Simulation summary

Compound, Symmetry, System, Theory, Result, lab value
TiOCl, Pmmn, -, r2SCAN+U, largest atomic moment 0.68 μB; magnetisation 0.00 T; lead of parallel spins over the best other order -9 meV per magnetic atom, -
Ba2Be3O5, P321, -, DFT-r2SCAN, energy of formation -2.91 eV/atom, -
VNiBe, #62, -, DFT-r2SCAN, net moment 0.00 μB/atom, -
CaSc2O4, #227, treated as non-magnetic, DFT-r2SCAN, density 3.46 g/cm³; cohesive energy 6.74 eV/atom, CaSc2O4 (Pnma): density = 3.89 g/cm³
KMgO6(O2), #120, -, DFT-r2SCAN, density 2.23 g/cm³; energy above competing phases 230 meV/atom; cohesive energy 3.19 eV/atom, -
Co2VSi, #225, -, DFT-PBE, largest atomic moment 1.08 μB; magnetisation 0.76 T; size of the spin polarisation at Fermi level 82 %; lead of parallel spins over the best other order 46 meV per magnetic atom, -
LiMn2Ir4Ga, R-3m, -, DFT-r2SCAN, net moment 0.00 μB/atom, -
Fe3OsO8, #164, -, r2SCAN+U, net moment 1.17 μB/atom, -
LuAlO3, #74, -, DFT-r2SCAN, density 8.34 g/cm³; energy above competing phases 55 meV/atom; cohesive energy 6.83 eV/atom, "LuAlO3 (perovskite, Pnma): density = 8.3 g/cm³ (single crystal, Ce-activated)"
NaNbCl6, R3, -, r2SCAN+rVV10, energy of formation -1.71 eV/atom, -
InO(OH), #31, -, DFT-PBE, density 5.89 g/cm³; energy above competing phases 4 meV/atom; cohesive energy 4.08 eV/atom, density = 6.25 g/cm³ (X-ray density)
B2O3, #9, -, r2SCAN+rVV10, shear modulus 41 GPa; Young's modulus 100 GPa, "B2O3 (amorphous): Young's modulus = 17 GPa; B2O3 (amorphous, glass): shear modulus = 6.7 GPa (ultrasonic)"
antifluorite K2SnCl6, -, -, DFT-HSE06, calculated band gap 3.72 eV, -
Fe2CoP, #82, -, DFT-PBE, net moment 1.22 μB/atom, -
Rb2Ba2(O2)3, #199, -, DFT-r2SCAN, density 5.04 g/cm³; energy above competing phases 69 meV/atom; cohesive energy 3.90 eV/atom, -
Lu2YN2I3, #12, -, DFT-HSE06, calculated band gap 2.22 eV, -